Simulation summary

At the LAK level, CrHfCN (P4/mmm) shows a magnetization M of 0.64 μB/atom.
According to PBE, HfVO4 (Pmc21) (+1% uniaxial strain along [001], other dimensions held) has a magnetization M of 0.17 μB/atom.
At the LDA level, cubic perovskite YPd3B shows a mean atomic volume of 15.1 Å³/atom.
At the PBE+U level, Li2VOF3 (P41) shows an a of 5.981 Å and a c of 8.552 Å.
According to RPBE, an isolated sheet of Cr3Te4 has a computed band gap E_g of 0.00 eV.
At the B3LYP level, Hf2SnO6 (P-3m1) shows a computed band gap E_g of 4.41 eV.
According to MACE-MPA-0 (machine-learned potential), V2Nb2MoC5 (R-3m) has a C44 of 208.5 GPa, an isotropic Poisson ratio (VRH) of 0.281, a longitudinal wave velocity of the polycrystalline aggregate of 8.704 km s⁻¹, a S-wave velocity of the polycrystalline material of 4.800 km s⁻¹ and a Debye characteristic temperature from elastic data of 732.6 K.
At the PBE level, Fe2Sb (P4/nmm) (remark: not the ground state) shows an average DOS within approximately ±0.4 eV of the Fermi level of 1.380 states/eV per atom and a highest spin moment of any atom of 2.355 Bohr magnetons.
In experiments on unstrained Fe0.5Co0.5 (B2, Pm-3m), the ordered moment is 3 μB (for Fe, ordered alloy, approximate value, polarised neutron diffraction). At the r2SCAN level, CoFe (P-6m2) (-1% biaxial strain in the (0001) plane) shows an average DOS within approximately ±0.2 eV of the Fermi level of 0.957 states/eV per atom, an average Fermi velocity of 3.334 10⁵ m/s, a spin polarisation near the Fermi level of -73.24 %, a highest spin moment of any atom of 2.781 Bohr magnetons, a strain energy per atom of 3.464 meV atom⁻¹ and a mean biaxial stress (tension positive) of -4.954 GPa.
According to PBEsol, a sheet of SnSeTe (on the lattice of MoSeTe) has an average DOS within approximately ±0.2 eV of the Fermi level of 0.518 states/eV per atom.
According to WC, RbGeBrI2 (Cm) has a harmonic average of the effective mass of holes over crystal directions of 0.126 mₑ.
Experiment gives unstrained Bi2Te3 (R-3m) a band gap of 0.15 eV (300 K). According to mBJ, Bi2Te3 (R-3m) (+1% biaxial strain in the (0001) plane) has a computed band gap E_g of 0.47 eV.
According to SevenNet-l3i5 (machine-learned potential), CoHgAsBr (P3m1) (remark: without LO-TO splitting) has an ω_max(Γ) of 272 1/cm.
At the PBEsol level, YGa2 (P6/mmm) (+3% uniaxial strain along [0001]) (remark: without LO-TO splitting) shows an ω_max(Γ) of 278 1/cm.
In experiments on unstrained CdS (P63mc), the band gap is 2.4 eV (bulk). At the HSE06@PBE level, hexagonal cadmium monosulfide (+3% biaxial strain in the (0001) plane) shows a computed band gap E_g of 1.86 eV.
According to rVV10, CuH4CoO4 (P-1) (+0.8% uniaxial strain along [100]) has a d_max from Cu to its first coordination shell of 2.028 Å and an average strain perpendicular to the loading direction of -0.273 %.
At the rev-vdW-DF2 level, NbW2Mo3S6Se6 (P-62m) (+3% uniaxial strain along [0001]) shows an a of 5.648 Å, a c of 12.91 Å, a mass per unit volume of 6.586 g cm⁻³, a ⟨d_NN⟩ of 2.482 Å, a shortest bond length from W to its first coordination sphere of 2.426 Å and a d_max from W to its first coordination shell of 2.426 Å.
At the rev-vdW-DF2 level, WPt3SSe7 (P3m1) shows an average DOS within approximately ±0.4 eV of the Fermi level of 0.332 states/eV per atom.
According to PBEsol, C15 NbCo2 has a magnetization M of 0.00 μB/atom.
At the rev-vdW-DF2 level, Ge2Ti2Te5 (P-3m1) shows a computed band gap E_g of 0.00 eV.
At the PBE+D4 level, ordered Ga0.5In0.5P0.25As0.75 (Cm) (remark: doubtful: it includes the strain energy of another functional's geometry) shows a heat of formation of -0.19 eV per atom.
According to r2SCAN, europium dihydride (EuH2) (Pnma) has a highest spin moment of any atom of 6.523 Bohr magnetons.
According to PBEsol, Hf5MoC4 (P-3m1) (at 2 GPa) has an a of 3.213 Å, a c of 15.88 Å, a mass per unit volume of 12.12 g cm⁻³, a ⟨d_NN⟩ of 2.196 Å, a shortest bond length from C to its first coordination sphere of 2.170 Å and a d_max from C to its first coordination shell of 2.310 Å.
At the HSEsol level, MoCrS4 (P-6m2) (-1.2% biaxial strain in the (0001) plane) shows a computed band gap E_g of 0.84 eV.
According to PBEsol, NbSi5C5Sn (Pm) has a heat of formation of 0.12 eV per atom.
According to AM05, HfNbCrN3 (P3m1) (+2% uniaxial strain along [0001]) has a magnetization M of 0.38 μB/atom.
At the PET-MAD-S 1.6 (machine-learned potential) level, ordered In0.75Al0.25P0.75As0.25 (P3m1) shows a mean atomic volume of 25.0 Å³/atom.
In the lab, Co (Im-3m) shows a saturation moment per atom of 1.41 μB (bcc). According to PBEsol, bcc cobalt metal has a magnetization M of 1.73 μB/atom.
According to vdW-DF, LiAsCr4O8 (I-4m2) (+1% biaxial strain in the (001) plane) has a magnetization M of 0.00 μB/atom.
At the Tersoff (force field) level, CSi3 (P-4m2) (+1.5% shear strain between [100] and [001]) (remark: doubtful: it relaxed to a cell whose proportions differ from the given one's by over 8%) shows a strain energy per atom of 1.112 meV atom⁻¹ and a shear stress component of 1.665 GPa.
At the r2SCAN level, Cr3Hf2ZrN6 (Amm2) shows a magnetization M of 0.70 μB/atom.
According to HSE06@PBE, Al6PAs3Sb2 (Pmm2) (+2.4% uniaxial strain along [010], other dimensions held) has a computed band gap E_g of 1.34 eV.